Simulation summary

GGA-PBE gives NaBaPt (F-43m) a density of 5.96 g/cm³, an energy above competing phases of 161 meV/atom, a cohesive energy of 3.21 eV/atom and a states at Fermi level of 1.14 per eV per atom. HSE gives ScBeAlC<sub>2</sub> (P2/m) a computed band gap of 0.63 eV.